When the RhSi–InP (100) interface is calculated with r²SCAN, the interfacial energy γ is 1.23 J/m2.
We ran r²SCAN on the ErH2–c-BN (001) interface and found that its interfacial energy γ is 3.12 J/m2.
We ran r²SCAN on TiSi on InAlP2(110) and found that its interfacial energy γ is 0.77 J/m2.
We ran r²SCAN on the VPt2–GaN (000-1) interface and found that its interfacial energy γ is 1.66 J/m2.
When the CaSi–Ge (111) interface is calculated with r²SCAN, the interfacial energy γ is 0.23 J/m2.
When the Nb4N5–ZnO (000-1) interface is calculated with r²SCAN, the interfacial energy γ is -1.29 J/m2.
We ran r²SCAN on the MoNi4–CdZnTe2 (001) interface and found that its interfacial energy γ is 1.16 J/m2.
When the PdIn–Si (111) interface is calculated with r²SCAN, the interfacial energy γ is 0.39 J/m2.